Calculations on FeCo3Si2 (Cm) (Cm order with 53% unlike pairs) with PET-OMat-S (machine-learned potential) (remark: doubtful) yield an energy relative to the C2/m order with 47% unlike pairs of 50.25 meV/atom.